Computed values

According to DFT-r2SCAN, the La5NSe4(151) surface [C2/m] has a vacuum work function of 2.2 eV.
At the DFT-r2SCAN level, Hf8C5 [R-3m] shows a net magnetic moment μ of 0.0 Bohr magnetons per atom.
According to r2SCAN+U, Zn7Ni11AlCmO32 [Cm] (remark: the magnetic order is undecided) has a maximum local magnetic moment of 6.05 μ_B, a μ_0M_s of 0.16 T and an energy change from FM to the most stable non-FM ordering of 0.0 meV per magnetic atom.
At the r2SCAN+U level, K2NiTeO6 [P-3m1] shows a cell volume per atom of 15 A^3/atom.
At the DFT-r2SCAN level, Ba12TiO8(O2)6 [P4/nmm] shows a calculated density of 5.76 g/cm^3, an energy relative to competing phases of 17 meV/atom and an atomisation energy per atom of 5.09 eV/atom.
At the r2SCAN+rVV10 level, InPaO3 [R3m] shows a calculated density of 7.98 g/cm^3, an energy relative to competing phases of 172 meV/atom and an atomisation energy per atom of 6.48 eV/atom.
According to DFT-HSE06, AgBiOTe [P4/nmm] has a net magnetic moment μ of 0.0 Bohr magnetons per atom.
At the r2SCAN+rVV10 level, CaAl12Si4O27 [P-3] shows a cell volume per atom of 9 A^3/atom.
At the a search for surface states (r2SCAN+rVV10) level, BaPbS2 [C2/c] shows a calculated band gap narrowing due to unoccupied surface states of 0.02 eV, a calculated intrusion of filled surface bands into the bulk gap of 0.02 eV and a calculated total in-gap energy width of surface states of 0.03 eV.
At the r2SCAN+rVV10 level, HfTa2O3(PO4)2F2 [P21] shows a calculated density of 5.18 g/cm^3, an energy relative to competing phases of 25 meV/atom and an atomisation energy per atom of 6.60 eV/atom.
According to DFT-HSE06, BaTi4O9 [Pmmn] has a calculated electronic band gap of 4.5 eV. Experimentally, it has a band gap of 3.7 eV.
At the DFT-r2SCAN level, Nb4AuC3 [P63/mmc] shows a cell volume per atom of 13 A^3/atom.
At the r2SCAN+U level, Ti3Sn9O16 [C222] shows a modulus of rigidity of 19 GPa and a Young's modulus of 51 GPa.
According to DFT-r2SCAN, CoRh2Cd [Fm-3m] has a cell volume per atom of 15 A^3/atom.
At the the Bethe-Salpeter equation (on r2SCAN's bands, from HSE06's gap) level, Rb31Ga(BF4)2Br24Cl6 [R3m] (gap: HSE06) shows an excitation energy of the lowest bright exciton (using the HSE06 band gap) of 3.40 eV.
At the DFT-r2SCAN level, the WB3(10-11) surface [P-3m1] shows a vacuum work function of 4.7 eV.
According to DFT-r2SCAN, Ta4C5 [I4/m] has a ΔEf of -0.2 eV/atom.
At the DFT-r2SCAN level, the TiW7(100) surface [P4/mmm] shows an E_surf of 3.4 J/m2.
At the DFT-r2SCAN level, Zr11NbSn6 [P-31m] shows a ΔEf of -0.5 eV/atom.
According to DFT-r2SCAN, Y3O [R-3c] has a maximum local magnetic moment of 0.15 μ_B, a μ_0M_s of 0.00 T and a modulus of the electron spin polarization P(EF) of 0.00 %.
According to DFT-r2SCAN, RhCuGa2 [Fm-3m] has a cell volume per atom of 13 A^3/atom.
At the DFT-HSE06 level, double perovskite La2MgGeO6 shows a calculated electronic band gap of 6.1 eV.
At the the study of adsorption in BEEF-vdW (on RPBE's structures) level, the (100) surface of V3Ni6Al [P21/m] shows a standard deviation of the hydrogen adsorption energy over the BEEF-vdW ensemble of 0.08 eV, a standard deviation of the nitrogen adsorption energy over the BEEF-vdW ensemble of 0.30 eV and a BEEF-vdW error estimate for the adsorption energy of hydrogen relative to that of nitrogen of 0.30 eV.
At the the study of a defect (r2SCAN+rVV10, against HSE06's band edges, with one trapped carrier's self-interaction removed) level, a substitutional Be impurity at the Al site (Be_Al) in AlSbI4Br2 [P-1] shows a dopant formation energy ΔEf at EF = E_VBM + Eg/2 of 0.86 eV.